r²SCAN ΔSCF on r²SCAN+rVV10 geometries predicts that a surface O atom (bonded to H and 2 Zn; accepting an H bond from O; 0.2 Å above the adsorbate-free surface's top heavy atom) beside intact adsorbed ClF3 on ZnO(0001) (wurtzite, hydroxylated, 5.6 bridging OH/nm²) (adsorbed at an areal density of 0.92/nm²) (remark: its lab check passed, but had no case like this; the slab has an unscreened polarization field; partly dissociated, with a bond stretched by over 18%; at best metastable, as a reacted form is lower; a bond of the surface opens) has a ΔBE_final(O 1s) vs. substrate peak of 1.07 eV.
PBEsol on r²SCAN geometries predicts that Mn substituting for Zr at the I2 intrinsic stacking fault on (0001) in hexagonal Zr (P63/mmc) (remark: not checked against measurements) has a segregation energy at the site closest to the fault plane (negative = bound) of 0.013 eV and a segregation energy at the lowest-energy site near the fault (negative = bound) of -0.079 eV.